{"compound": "H/Si(001)-(2×1), H-covered everywhere but the reaction site", "system": "reaction BH3(g) → BH2* + H* (dissociative adsorption) at the two atoms of one dimer (bare Ge and bare Ge), 2.36 nm² simulation cell", "method": "ωB97M-V//r2SCAN+rVV10 with a CCSD(T) cluster correction", "remark": "not checked against measurements", "adsorption energy before reaction (negative if bound) [eV]": -1.54, "reaction energy (from the separated reactants to the product) [eV]": -1.69}
{"compound": "Si(111) with a single hydrogen atom chemisorbed on each first-layer silicon atom", "system": "etch step (*Si)GeF3 + HF(g) → *SiH + GeF4(g) (HF breaking the last Ge-Si back bond), lateral cell size: 1.15 nm²", "method": "HSE06-D3(BJ)//r2SCAN+rVV10 with a CCSD(T) cluster correction", "remark": "not checked against measurements", "adsorption energy before reaction (negative if bound) [eV]": -0.28, "reaction energy (from the separated reactants to the separated products) [eV]": 0.34, "reaction energy (from the separated reactants to the adsorbed products, before desorption) [eV]": 0.15, "desorption energy of the gaseous product [eV]": 0.19}
{"compound": "α-cristobalite SiO2(101) with 4.9 single silanols per nm²", "system": "reaction O-HfCl3* + Me2NNH2 → O-HfCl2(NHNMe2)* + HCl (co-reactant's ligand exchange; following O-H* + HfCl4 → O-HfCl3* + HCl; the grafted Hf is bonded to one O and one OH of the surface), 1.63 nm² cell", "method": "RPBE//r2SCAN+rVV10", "remark": "not checked against measurements", "adsorption energy before reaction (negative if bound) [eV]": -0.16, "reaction energy (from the separated reactants to the separated products) [eV]": 0.67, "reaction energy (from the separated reactants to the adsorbed products, before desorption) [eV]": 0.65, "desorption energy of the gaseous product [eV]": 0.02}
{"compound": "β-Si3N4(0001) with 6.0 NH2 and 6.0 NH per nm²", "system": "reaction N-H* + InMe3 → N-InMe2* + CH4 (first ligand exchange), 1.50 nm² cell", "method": "r2SCAN+rVV10", "remark": "not checked against measurements", "adsorption energy before reaction (negative if bound) [eV]": -1.08, "reaction energy (from the separated reactants to the separated products) [eV]": -0.83, "reaction energy (from the separated reactants to the separated products, at the best site found) [eV]": -1.27, "reaction energy (from the separated reactants to the adsorbed products, before desorption) [eV]": -1.03, "desorption energy of the gaseous product [eV]": 0.20}